Calculated properties

InPdTi (P6_3/mmc, no. 194), using the TiPdAl cell parameters
functional: r²SCAN
electronic density of states near the Fermi level (within about 0.2 eV): 0.641 states/eV per atom
direction-averaged ω_p: 4.892 eV
free-carrier plasma energy in the ab plane: 3.114 eV
Drude ħω_p (c-axis component): 7.239 eV
direction-averaged resistivity scaling figure of merit (ρ_0λ): 10.09 10⁻¹⁶ Ω m²
ρλ figure of merit for basal-plane transport: 22.68 10⁻¹⁶ Ω m²